Calculated properties

formation of SiF2(OH)(OP(O)(OH)2) and SiH3(CH3) from H3PO4 and SiF2(OH)(CH2SiH3) in water, 1 molar in pure water, molecules treated as undissociated, explicit solvent omitted by PBE0-D3(BJ)/SMD//B3LYP-D4 (remark: checked against only a few measurements) -> ΔG_rxn at 25 °C -62.4 kJ mol⁻¹